Simulation summary

orthorhombic LiMnO4Rh (Imma, #74), [100] axis strained uniaxially by -1%; PET-OMat-S (machine-learned potential); energy relative to the unstrained structure 0.585 meV per atom; uniaxial stress (+ tensile, − compressive) -1.790 GPa
monoclinic AlGa2In3P6 (Cm, #8); DFT-LDA; lattice constant a 20.68 Å; cell parameter along the b axis 3.971 Å; length of lattice vector c 6.890 Å; crystal density 4.336 g/cm3; average nearest-neighbor distance ⟨d_NN⟩ 2.385 Å; conventional-cell β 109.4 °
AgSn2 (P6/mmm), on the lattice of AgBi2; DFT (PBE); DOS near E_F (about ±0.2 eV) 0.534 states/eV per atom; average Fermi velocity 8.080 10⁵ m/s
AgNa4Cl5 (Immm), -4.5% biaxial strain in the (001) plane; DFT (PBEsol); lattice constant a 3.773 Å; cell parameter along the b axis 5.311 Å; length of lattice vector c 20.45 Å; crystal density 3.057 g/cm3; average nearest-neighbor distance ⟨d_NN⟩ 2.656 Å; shortest bond length from Cl to its first coordination sphere 2.656 Å